Computed values

| Compound | Case | Theory | Remark | Stable charge state q at EF = EV (4H-SiC) [e] | Stable charge state for EF at the 4H-SiC conduction band minimum [e] |
|---|---|---|---|---|---|
| Si-site Al near the boundary between SiO₂ and polar-face 4H-SiC | at a depth of 3.2 Å in 4H-SiC, measured from interface 1 between its Si face (0001) and SiO₂ | hybrid DFT (HSE06) | one site in one model; shallow levels aren't counted | 0.00 | -1 |